First-principles data

Compound  Symmetry  Case  Method  DOS near E_F (about ±0.2 eV) [states/eV per atom]
Hf2Ti3N5  I4/mmm  +1.5% uniaxial strain along [100]  DFT (r2SCAN)  0.367